{"compound": "isolated neutral Na–Re diatomic system", "system": "lowest-energy state found, separate α and β spatial orbitals", "method": "scalar-relativistic MP2", "remark": "less sure, as one determinant describes the pair poorly; unlike r2SCAN's", "N↑ − N↓ at 2.4 Å separation": 6}
{"compound": "isolated neutral B–Co diatomic system", "system": "lowest-energy state found, separate α and β spatial orbitals", "method": "scalar-relativistic Hartree-Fock", "remark": "unlike r2SCAN's", "N↑ − N↓ at 1.1 Å separation": 2, "N↑ − N↓ at 1.2 Å separation": 2}
{"compound": "isolated neutral Mg–Kr diatomic system", "system": "lowest-energy state found, separate α and β spatial orbitals", "method": "scalar-relativistic ωB97M-V", "remark": "unlike r2SCAN's", "N↑ − N↓ at 0.7 Å separation": 0.00}
{"compound": "isolated neutral P–Sb diatomic system", "system": "lowest-energy state found, separate α and β spatial orbitals", "method": "scalar-relativistic r2SCAN", "N↑ − N↓ at 2.2 Å separation": 0.00}
{"compound": "isolated neutral Br–Os diatomic system", "system": "lowest-energy state found, separate α and β spatial orbitals", "method": "scalar-relativistic PBE0", "remark": "unlike r2SCAN's", "N↑ − N↓ at 1.5 Å separation": 1}
{"compound": "isolated neutral F–Cd diatomic system", "system": "lowest-energy state found, separate α and β spatial orbitals", "method": "scalar-relativistic CCSD(T)", "remark": "unlike r2SCAN's", "N↑ − N↓ at 0.25 Å separation": 1, "N↑ − N↓ at 0.3 Å separation": 1}
{"compound": "isolated neutral H–Hg diatomic system", "system": "lowest-energy state found, separate α and β spatial orbitals", "method": "scalar-relativistic r2SCAN", "N↑ − N↓ at 1.3 Å separation": 1, "N↑ − N↓ at 1.4 Å separation": 1, "N↑ − N↓ at 1.5 Å separation": 1, "N↑ − N↓ at 1.6 Å separation": 1}
{"compound": "isolated neutral Tl–Pb diatomic system", "system": "lowest-energy state found, separate α and β spatial orbitals", "method": "scalar-relativistic LDA", "remark": "unlike r2SCAN's", "N↑ − N↓ at 2.2 Å separation": 1}
{"compound": "isolated neutral Mo–Xe diatomic system", "system": "lowest-energy state found, separate α and β spatial orbitals", "method": "scalar-relativistic r2SCAN", "N↑ − N↓ at 1.4 Å separation": 2, "N↑ − N↓ at 1.5 Å separation": 4, "N↑ − N↓ at 1.6 Å separation": 4, "N↑ − N↓ at 1.8 Å separation": 4, "N↑ − N↓ at 2 Å separation": 4, "N↑ − N↓ at 2.2 Å separation": 6}
{"compound": "isolated Ba⁰–Ba⁰ atom pair", "system": "lowest-energy state found, separate α and β spatial orbitals", "method": "scalar-relativistic LDA", "remark": "unlike r2SCAN's", "N↑ − N↓ at 1.4 Å separation": 4, "N↑ − N↓ at 1.5 Å separation": 2, "N↑ − N↓ at 1.6 Å separation": 2}
{"compound": "isolated neutral Ni–Zn diatomic system", "system": "lowest-energy state found, separate α and β spatial orbitals", "method": "scalar-relativistic ωB97M-V", "remark": "unlike r2SCAN's", "N↑ − N↓ at 0.8 Å separation": 4}
{"compound": "isolated neutral Ne–P diatomic system", "system": "lowest-energy state found, separate α and β spatial orbitals", "method": "scalar-relativistic r2SCAN", "N↑ − N↓ at 0.35 Å separation": 1, "N↑ − N↓ at 0.4 Å separation": 1, "N↑ − N↓ at 0.45 Å separation": 1, "N↑ − N↓ at 0.5 Å separation": 1, "N↑ − N↓ at 0.6 Å separation": 1, "N↑ − N↓ at 0.7 Å separation": 1}
{"compound": "isolated neutral Co–Os diatomic system", "system": "lowest-energy state found, separate α and β spatial orbitals", "method": "scalar-relativistic r2SCAN", "N↑ − N↓ at 1.4 Å separation": 1, "N↑ − N↓ at 1.5 Å separation": 5, "N↑ − N↓ at 1.6 Å separation": 5, "N↑ − N↓ at 1.8 Å separation": 5, "N↑ − N↓ at 2 Å separation": 5}
{"compound": "an isolated pair of neutral Xe and Re atoms", "system": "lowest electronic state found, spin-unrestricted", "method": "scalar-relativistic r2SCAN", "N↑ − N↓ at 0.9 Å separation": 1, "N↑ − N↓ at 1 Å separation": 1, "N↑ − N↓ at 1.1 Å separation": 1, "N↑ − N↓ at 1.2 Å separation": 3, "N↑ − N↓ at 1.3 Å separation": 3, "N↑ − N↓ at 1.4 Å separation": 3}
{"compound": "isolated neutral Mg–Tl diatomic system", "system": "lowest-energy state found, separate α and β spatial orbitals", "method": "scalar-relativistic r2SCAN", "N↑ − N↓ at 0.6 Å separation": 1, "N↑ − N↓ at 0.7 Å separation": 1, "N↑ − N↓ at 0.8 Å separation": 1, "N↑ − N↓ at 0.9 Å separation": 3, "N↑ − N↓ at 1 Å separation": 3, "N↑ − N↓ at 1.1 Å separation": 3}
{"compound": "isolated neutral O–Ar diatomic system", "system": "lowest-energy state found, separate α and β spatial orbitals", "method": "scalar-relativistic PBE0", "remark": "unlike r2SCAN's", "N↑ − N↓ at 0.2 Å separation": 0.00, "N↑ − N↓ at 0.25 Å separation": 0.00, "N↑ − N↓ at 0.3 Å separation": 0.00, "N↑ − N↓ at 0.35 Å separation": 0.00}